Simulation summary

With ωB97M-V/C-PCM//B3LYP-D4, we obtain for aqueous-phase Si–Si bond scission by water (aided by H3PO4) in the Si(SiH3)F2-SiH3 cluster model of Si (plus 3 explicit H2O, etchant conc. 1 M, proceeding associatively) (remark: this method missed its lab check) a largest free energy barrier at 25 °C measured from the reactants or any preceding minimum of 89.8 kJ/mol and a per-bond log10 TST rate (rate in s⁻¹) for 1 M etchant at T = 25 °C of -2.9.

With ωB97M-V/SMD//B3LYP-D4, we obtain for the cleavage of the Si–O bond by H3PO4 in water for the Si(OSiH3)3-OH cluster model of SiO2 (3 additional explicit water molecules, 1 M etchant, associative pathway, not the lowest path found) (remark: this method missed its lab check) a largest free energy barrier at 25 °C measured from the reactants or any preceding minimum of 76.2 kJ/mol.

Calculations on the aqueous cleavage of the Si-C bond of Si(OH)3-CH2SiH3 (a cluster model of SiC or SiCO) by HF (1 further explicit water, etchant at 1 mol/L, dissociative path) with PBE0-D3(BJ)/SMD//B3LYP-D4 (remark: this method missed its lab check) yield a largest free energy barrier at 25 °C measured from the reactants or any preceding minimum of 157.5 kJ/mol and a per-bond log10 TST rate (rate in s⁻¹) for 1 M etchant at T = 25 °C of -14.8.

Calculations on the ethylenediamine-assisted Si–O hydrolysis step in the aqueous etching of SiO2 (modeled by the SiF3-OSiH3 cluster) (+3 explicit H2O, 1 M etchant, associative route, 2nd alternative to the lowest route found) with LC-ωPBE-D3(BJ)/SMD//B3LYP-D4 (remark: this method missed its lab check; rough, as a constrained structure stands in for a saddle) yield a largest free energy barrier at 25 °C measured from the reactants or any preceding minimum of 55.1 kJ/mol.

With ωB97M-V/C-PCM//B3LYP-D4, we obtain for Ge–Si bond cleavage in GeF3-SiH3 (a cluster model of SiGe) by OH⁻ in aqueous solution (plus 3 explicit H2O, etchant conc. 1 M, proceeding associatively) (remark: this method missed its lab check; ωB97M-V's barriers for Ge and SiGe are far above those from measured etch rates) a largest free energy barrier at 25 °C measured from the reactants or any preceding minimum of 148.5 kJ/mol and a per-bond log10 TST rate (rate in s⁻¹) for 1 M etchant at T = 25 °C of -13.2.

With PBE0-D3(BJ)/SMD//B3LYP-D4, we obtain for hydrolysis of the Si–Si bond in the SiGe cluster model SiH2(OH)-Si(GeH3)3 in aqueous solution (3 additional explicit water molecules, pure water, associative pathway, not the lowest one found) (remark: this method missed its lab check) a largest free energy barrier at 25 °C measured from the reactants or any preceding minimum of 87.1 kJ/mol.

Calculations on Si–O bond cleavage by aqueous HF2⁻ in the low-k organosilicate cluster model Si(OSiH3)2(CH3)-OSiH3 (plus 3 explicit H2O, etchant conc. 1 M, proceeding associatively) with ωB97M-V/C-PCM//B3LYP-D4 (remark: this method missed its lab check) yield a largest free energy barrier at 25 °C measured from the reactants or any preceding minimum of 65.9 kJ/mol and a per-bond log10 TST rate (rate in s⁻¹) for 1 M etchant at T = 25 °C of 1.2.

With DLPNO-CCSD(T)/CBS//B3LYP-D4 plus ωB97M-V/SMD solvation, we obtain for the aqueous-phase attack of the OH⁻ ion that cleaves the Si–N bond of Si(NH2)(OH)2-NH2 (a cluster representing silicon nitride) (plus 3 explicit H2O, etchant conc. 1 M, proceeding associatively) (remark: this method missed its lab check; ωB97M-V's Si-N barriers are far below those from measured etch rates) a largest free energy barrier at 25 °C measured from the reactants or any preceding minimum of 51.6 kJ/mol and a per-bond log10 TST rate (rate in s⁻¹) for 1 M etchant at T = 25 °C of 3.8.

Calculations on the aqueous cleavage of the Si-N bond of SiH-NH at a corner of the cage Si4(NH)6, whose other corners bear H (a cluster model of silicon nitride) by water (3 further explicit waters, in pure water, associative path) with LC-ωPBE-D3(BJ)/SMD//B3LYP-D4 (remark: this method missed its lab check; ωB97M-V's Si-N barriers are far below those from measured etch rates) yield a largest free energy barrier at 25 °C measured from the reactants or any preceding minimum of 76.5 kJ/mol and a log₁₀(k_TST/s⁻¹) per bond (pure H₂O, 25 °C) of -0.6.

Calculations on H3O⁺-promoted acid hydrolysis of the Si-F bond of the halogen-etched Si model cluster SiH(SiH3)2-F in water (plus 3 explicit H2O, etchant conc. 1 M, proceeding associatively) with ωB97M-V/C-PCM//B3LYP-D4 (remark: this method missed its lab check; probably too high, as the hydronium must stay beside the bond) yield a largest free energy barrier at 25 °C measured from the reactants or any preceding minimum of 91.8 kJ/mol and a per-bond log10 TST rate (rate in s⁻¹) for 1 M etchant at T = 25 °C of -3.3.

Calculations on F⁻-assisted hydrolysis of the Si–N bond in the silicon nitride cluster model Si(NH2)3-NHSiH3 in aqueous solution (plus 3 explicit H2O, etchant conc. 1 M, proceeding associatively) with PBE0-D3(BJ)/SMD//B3LYP-D4 (remark: this method missed its lab check; ωB97M-V's Si-N barriers are far below those from measured etch rates) yield a largest free energy barrier at 25 °C measured from the reactants or any preceding minimum of 76.9 kJ/mol and a per-bond log10 TST rate (rate in s⁻¹) for 1 M etchant at T = 25 °C of -0.7.

With LC-ωPBE-D3(BJ)/SMD//B3LYP-D4, we obtain for the aqueous cleavage of the Ge-N bond of Ge(OH)3-NHGeH3 (a cluster model of germanium oxynitride) by HCl (3 additional explicit water molecules, 1 M preassociated etchant, associative pathway) (remark: this method missed its lab check) a largest free energy barrier at 25 °C measured from the reactants or any preceding minimum of 39.2 kJ/mol and a log10 of the Eyring rate constant per bond (s⁻¹) at 25 °C and 1 M preassociated etchant of 5.9.

With PBE0-D3(BJ)/SMD//B3LYP-D4, we obtain for aqueous Ge–O cleavage of GeH3-OH by the HF/H3O⁺ pair (3 additional explicit water molecules, 1 M preassociated etchant, associative pathway) (remark: this method missed its lab check; rough, as its top isn't a saddle) a largest free energy barrier at 25 °C measured from the reactants or any preceding minimum of 17.9 kJ/mol and a log10 of the Eyring rate constant per bond (s⁻¹) at 25 °C and 1 M preassociated etchant of 9.7.

Calculations on Si-O bond breaking by H2O, with assistance from HF, in the water-solvated Si(OH)2F-OSi(OH)3 cluster model of SiO2 (3 additional explicit water molecules, 1 M etchant, associative pathway, not the lowest path found) with ωB97M-V/SMD//B3LYP-D4 (remark: this method missed its lab check) yield a largest free energy barrier at 25 °C measured from the reactants or any preceding minimum of 84.1 kJ/mol.

With r2SCAN-D4/SMD//B3LYP-D4, we obtain for the aqueous cleavage of the Ge-O bond of GeH(GeH3)2-OH (a cluster model of germanium) by HF with H3O⁺ (3 further explicit waters, etchant at 1 mol/L, its parts already together, associative path) (remark: this method missed its lab check; rough, as its top isn't a saddle) a largest free energy barrier at 25 °C measured from the reactants or any preceding minimum of 18.6 kJ/mol and a log10 of the Eyring rate constant per bond (s⁻¹) at 25 °C and 1 M preassociated etchant of 9.5.

Calculations on the aqueous cleavage of the Ge-Ge bond of GeH2(GeH3)-GeH3 (a cluster model of germanium) by water (helped by H3PO4) (3 further explicit waters, etchant at 1 mol/L, direct path with no adduct) with ωB97M-V/C-PCM//B3LYP-D4 (remark: this method missed its lab check; ωB97M-V's barriers for Ge and SiGe are far above those from measured etch rates) yield a largest free energy barrier at 25 °C measured from the reactants or any preceding minimum of 190.7 kJ/mol and a per-bond log10 TST rate (rate in s⁻¹) for 1 M etchant at T = 25 °C of -20.6.